Calculated properties

Pd₁₂In₃Sn (space group P4/mmm), germanium-for-indium substitution (Ge_In) (site 1 of 2), 1 out of 6 by N12 (remark: doubtful: it includes the strain energy of another functional's geometry) → energy of substitution 0.11 eV
Ta₂RhC (space group R3̄m), niobium-for-tantalum substitution (Nb_Ta), 1 out of 14 by PBEsol → energy of substitution 0.14 eV
SrAg₂GeS₃Se (space group P1), phosphorus-for-sulfur substitution (P_S) (site 3 of 3), 1 out of 12 by r²SCAN → energy of substitution 1.58 eV
Cd₃Zn₂S₅ (space group Cm), indium-for-cadmium substitution (In_Cd) (site 2 of 3), 1 out of 9 by BLYP (remark: doubtful: it includes the strain energy of another functional's geometry) → energy of substitution 0.74 eV
SnPt₃Se₈ (space group C2/m), gallium-for-platinum substitution (Ga_Pt) (site 1 of 2), 1 out of 6 by r2SCAN+rVV10 (remark: doubtful: it includes the strain energy of another functional's geometry) → energy of substitution 0.13 eV
2Ha-tantalum(IV) selenide, antimony-for-tantalum substitution (Sb_Ta), 1 out of 8 by rev-vdW-DF2 → energy of substitution 3.53 eV
Ir₄Si₅ (space group P2₁/m), cadmium-for-iridium substitution (Cd_Ir) (next to 3 Ir and 7 Si), 1 out of 16 by r²SCAN → energy of substitution 3.89 eV
LaY₂Ni₄Zn₂ (space group C2/m), titanium-for-yttrium substitution (Ti_Y), 1 out of 8 by PBEsol → energy of substitution 0.92 eV
TaNb₃AsP₃ (space group Cm), nitrogen-for-phosphorus substitution (N_P) (site 5 of 6), 1 out of 12 by MACE-MPA-0 (machine-learned potential) → energy of substitution 1.67 eV
D019 WIr3 (space group P63/mmc), In substituting for W, 1 in 6 by PET-OMat-S (machine-learned potential) → energy of substitution 1.31 eV
Zn₇S₄Se₃ (space group Cm), aluminum-for-zinc substitution (Al_Zn) (site 4 of 7), 1 out of 14 by LDA (remark: doubtful: it includes the strain energy of another functional's geometry) → energy of substitution 1.06 eV
LiNbO3-type zinc metatitanate (space group R3c), cadmium-for-zinc substitution (Cd_Zn), 1 out of 8 by HSE06 (remark: doubtful: it includes the strain energy of another functional's geometry) → energy of substitution 1.07 eV
InGa3P2As2 (space group Amm2), S substituting for As, 1 in 8 by PBEsol → energy of substitution 0.07 eV
chalcopyrite magnesium silicon diphosphide, niobium-for-magnesium substitution (Nb_Mg), 1 out of 10 by PBEsol → energy of substitution 2.51 eV
BaYMn₄P₄ (space group P4/mmm), selenium-for-phosphorus substitution (Se_P) (4-fold site), 1 out of 16 by PBEsol → energy of substitution 0.30 eV
MgHf₄InC₂ (space group P6̄m2), cadmium-for-indium substitution (Cd_In), 1 out of 4 by PBEsol → energy of substitution 0.69 eV
Mg₄Pt₂InAl (space group P6̄m2), cadmium-for-indium substitution (Cd_In), 1 out of 4 by vdW-DF (remark: doubtful: it includes the strain energy of another functional's geometry) → energy of substitution 0.17 eV
HfZrCr₄ (space group F4̄3m), titanium-for-hafnium substitution (Ti_Hf), 1 out of 4 by r²SCAN → energy of substitution 0.07 eV
palmierite-type strontium orthovanadate, lutetium-for-strontium substitution (Lu_Sr) (10-fold site), 1 out of 6 by MS0 (remark: doubtful: it includes the strain energy of another functional's geometry) → energy of substitution 1.11 eV
LaSc₂Rh₉ (space group C2/m), nickel-for-rhodium substitution (Ni_Rh) (12-fold site), 1 out of 27 by optB88-vdW (remark: doubtful: it includes the strain energy of another functional's geometry) → energy of substitution -0.11 eV
Mg₂TiIn₃S₈ (space group R3̄m), aluminum-for-magnesium substitution (Al_Mg), 1 out of 4 by r²SCAN (remark: doubtful: it includes the strain energy of another functional's geometry) → energy of substitution 1.31 eV
monoclinic double perovskite Sr₂InNbO₆, zirconium-for-niobium substitution (Zr_Nb), 1 out of 4 by r2SCAN+D3(BJ)-ATM (remark: doubtful: it includes the strain energy of another functional's geometry) → energy of substitution 1.14 eV
V₅W₂Cr (space group I4/mmm), nickel-for-chromium substitution (Ni_Cr), 1 out of 4 by PBEsol → energy of substitution -0.28 eV
La₈AsSe₄S₃ (space group R3̄m), strontium-for-lanthanum substitution (Sr_La) (next to 3 S and 3 Se), 1 out of 16 by r2SCAN+SOC (remark: doubtful: it includes the strain energy of another functional's geometry) → energy of substitution 0.11 eV
ZrSnS₂Te₂ (space group P3m1), indium-for-tin substitution (In_Sn) (next to 6 S), 1 out of 8 by MS-PBEl (remark: doubtful: it includes the strain energy of another functional's geometry) → energy of substitution -0.33 eV
CrZn₆ (space group I4/mmm), indium-for-zinc substitution (In_Zn) (site 1 of 2), 1 out of 24 by PBEsol → energy of substitution 0.10 eV
Sr₃Pt₄Ge₂ (space group C2/m), lanthanum-for-strontium substitution (La_Sr) (12-fold site), 1 out of 9 by mBEEF (remark: doubtful: it includes the strain energy of another functional's geometry) → energy of substitution -0.79 eV
U₃Fe₂NiAl₃ (space group P6̄2m), zinc-for-aluminum substitution (Zn_Al), 1 out of 9 by MACE-MPA-0 (machine-learned potential) → energy of substitution 0.09 eV
Sr₂Ta₂O₇ (strontium pyrotantalate) (space group Cmcm), yttrium-for-strontium substitution (Y_Sr) (12-fold site), 1 out of 8 by PET-OMat-S (machine-learned potential) → energy of substitution -0.13 eV
wurtz-kesterite Li₂ZnSnSe₄, tellurium-for-selenium substitution (Te_Se) (site 2 of 4), 1 out of 16 by SevenNet-l3i5 (machine-learned potential) → energy of substitution 0.56 eV
stannite-type copper zinc tin sulphide, sodium-for-zinc substitution (Na_Zn), 1 out of 4 by PBEsol → energy of substitution 0.23 eV
Pd₂InGa (space group P4/mmm), tin-for-indium substitution (Sn_In), 1 out of 8 by PET-OMat-S (machine-learned potential) → energy of substitution 0.18 eV